CsZnPO₄ in Pnma was studied in HSE06, where its calculated band gap equals 6.1 eV.